Computed values

B1 P2 Sc1 [P-3m1, trigonal] by r2SCAN => density of states within about 0.2 eV of the Fermi energy 0.432 states/eV per atom
C3 Si5 [P-43m, cubic] by BLYP => ΔEf 0.15 eV/atom
C1 N2 Nb1 Ti2 [Amm2, orthorhombic] by PBEsol => density of states within about 0.4 eV of the Fermi energy 0.369 states/eV per atom
As2 Mg1 S6 Ti1 [R3, rhombohedral] by PET-OMat-S (machine-learned potential) => lowest Γ-point phonon frequency excluding acoustic modes (imaginary reported as negative) 68.80 1/cm